DFT results

Formula	Space group	System	Theory	Remark	Result
LaO	I-43m, #217	-	GGA-PBEsol	-	electronic density of states near the Fermi level (within about 0.2 eV) 0.740 states/eV per atom
Pt7Cu2	P-31m, #162	neutral Pt-site vacancy (VPt) (next to 6 Cu and 6 Pt), supercell of 27 atoms, under platinum-rich conditions	GGA-PBEsol	-	E_f 1.39 eV
Ge2CSn3Si2	Cm, #8	-	HSE	doubtful	CBM effective mass 0.11 m0
Co2Pd3	R-3m, #166	-	r²SCAN	-	lattice constant a 2.693 Å; lattice constant c 32.24 Å; ρ 10.75 g cm⁻³; mean nearest-neighbor separation 2.558 Å; shortest interatomic contact 2.445 Å
Co4Pt5Ni(110) surface	P4/mmm, #123	thickness t = 3.8 Å	GGA-PBEsol	-	electronic density of states near the Fermi level (within about 0.2 eV) 1.532 states/eV per atom; spin polarisation in the vicinity of the Fermi level -66.61 %; maximum atom-resolved spin moment 2.076 Bohr magnetons
BaCu4P2(110) surface	C2/m, #12	thickness t = 7.6 Å	GGA-PBEsol	-	calculated electronic band gap 0.00 eV
Cs5AuAs2	R-3m, #166	Cd dopant on an Au site (CdAu), 1-in-4 replacement	r²SCAN	-	calculated max. energy gap near E_F 0.978 eV; calculated gap between the highest occupied and lowest unoccupied levels 0.000 eV
ordered Ba0.5Sr0.5Se0.5Te0.5(11-20) surface	R3m, #160	thickness t = 4.6 Å	r²SCAN	-	electron affinity χ 1.76 eV
LiCuRuBr6	R3	-	rev-vdW-DF2	-	maximum atom-resolved spin moment 0.942 Bohr magnetons; mixing energy relative to Li2RuBr6 and Cu2RuBr6 in the R-3 structure -12.89 meV atom⁻¹
ordered NbW0.5Mo0.5	P4/mmm, #123	-	GGA-PBEsol	without LO-TO splitting	highest phonon wavenumber at q = 0 (without LO–TO splitting) 268 cm-1
Sr2SnO4	P42/ncm, #138	Mo dopant on a Sn site (MoSn), 1-in-4 replacement	r²SCAN	-	lattice constant a 5.758 Å; lattice constant c 12.48 Å; mean dopant-site bond length (CN = 6) 2.033 Å; volume change per atom -0.649 %
WO2	Fm-3m	(110) surface, 3.5 Å film	OFR2	doubtful: it includes the strain energy of another functional's geometry	surface energy σ 1.04 J/m2
Pb2CdSeTe2	P-3m1, #164	Sb dopant on a Te site (SbTe), 1-in-8 replacement	r²SCAN	-	lattice constant a 4.431 Å; lattice constant c 10.77 Å; mean dopant-site bond length (CN = 6) 3.082 Å; volume change per atom -0.615 %
ZrW6B7	C2/c, #15	well-separated dopants	GGA-PBEsol	-	electronic density of states near the Fermi level (within about 0.4 eV) 0.356 states/eV per atom
Sc6Ru5Co	Immm, #71	-	HISS	-	electronic density of states near the Fermi level (within about 0.4 eV) 0.461 states/eV per atom
Cr5Fe3(010) surface	Cmmm, #65	thickness t = 3.9 Å	r2SCAN+rVV10	-	calculated electronic band gap 0.00 eV
ordered Hg0.25Zn0.75S0.75Se0.25	R3m, #160	neutral Se-site vacancy (VSe) (next to 4 Zn), supercell of 48 atoms	ωB97X	-	calculated max. energy gap near E_F 6.207 eV; calculated gap between the highest occupied and lowest unoccupied levels 6.207 eV
ordered LaTe0.5Se0.25S0.25	P2/m, #10	-	r²SCAN	-	Debye temperature (elastic) 242.2 K
CdHgSeTe	Pmc21	(110) surface, 7.7 Å film	GGA-PBEsol	-	electron affinity χ 4.29 eV
Ti5Pt4Pd	P4/mmm, #123	-	EAM (force field)	-	lowest ω_opt(Γ) (< 0 if imaginary) 33.60 cm-1
WIr2Pd	P-6m2, #187	Au dopant on a Pd site (AuPd), biaxial ε_∥ = +0.75% on (0001), 25% Au	GGA-PBEsol	-	lattice constant a 2.775 Å; lattice constant c 8.918 Å; mean dopant-site bond length (CN = 12) 2.806 Å; volume change per atom 0.769 %
Cu5Al2	R-3m, #166	-	r2SCAN+rVV10	-	electronic density of states near the Fermi level (within about 0.2 eV) 0.266 states/eV per atom
Pt3Pd7	C2/m, #12	-	GGA-PBEsol	-	lowest ω_opt(Γ) (< 0 if imaginary) 69.14 cm-1
Ti3In3Al2(10-10) surface	P-62m, #189	thickness t = 6.4 Å	AM05	doubtful: it includes the strain energy of another functional's geometry	surface energy σ 1.58 J/m2
InAl4Te7	Pmn21, #31	Ge dopant on an In site (GeIn), 1-in-4 replacement	HSE	-	calculated max. energy gap near E_F 1.335 eV; calculated gap between the highest occupied and lowest unoccupied levels 0.000 eV
Y5PtSe4	I4/mmm, #139	-	r²SCAN	doubtful	electronic density of states near the Fermi level (within about 0.2 eV) 0.450 states/eV per atom
Pd2AsSe	P21/c	(001) surface, 14.2 Å film	r²SCAN	-	mean nearest-neighbor separation 2.481 Å; film thickness (nucleus to nucleus) 14.08 Å; shortest interatomic contact 2.426 Å
Mg2In3MnS8	R-3m, #166	Ga dopant on a Mg site (GaMg), 1-in-4 replacement	r²SCAN	-	lattice constant a 7.576 Å; lattice constant c 18.30 Å; mean dopant-site bond length (CN = 4) 2.341 Å; volume change per atom -0.436 %
Ta2Cr2O11	R-3m, #166	H dopant on an O site (HO) (site 3 of 3), 1-in-22 replacement	r2SCAN+rVV10	-	lattice constant a 5.419 Å; lattice constant c 23.75 Å; average nearest-neighbor distance at the doped site 1.596 Å; volume change per atom -2.676 %
YbFe4Ge2	P42/mnm	(100) surface, 7.1 Å film	rMS-RPBEl	4f moments left out	electronic density of states near the Fermi level (within about 0.2 eV) 0.708 states/eV per atom; spin polarisation in the vicinity of the Fermi level -8.57 %; maximum atom-resolved spin moment 2.337 Bohr magnetons
ScInS2	P63/mmc, #194	Te dopant on a S site (TeS), 1-in-16 replacement	CAM-B3LYP+SOC	doubtful: the cells may differ in a second way, such as a distortion that only some of them made, so their differences needn't come from the stated change	calculated max. energy gap near E_F 3.784 eV; calculated gap between the highest occupied and lowest unoccupied levels 3.784 eV
Mg2YPd	Cmcm, #63	Pt dopant on a Pd site (PtPd), 1-in-6 replacement	AM05	doubtful: it includes the strain energy of another functional's geometry	ΔE_sub -0.67 eV